## Co1 Ni1 Pt2 (P2/m, No. 10), under biaxial strain of +1.2% in the (001) plane
DFT-HSE06 results
lowest q = 0 optical phonon frequency ν_opt (minus sign if imaginary): 98.27 1/cm

## Ag2 Ge1 Mg1 Te4 (I-42m, No. 121)
DFT-PBEsol results
lowest q = 0 optical phonon frequency ν_opt (minus sign if imaginary): 27.39 1/cm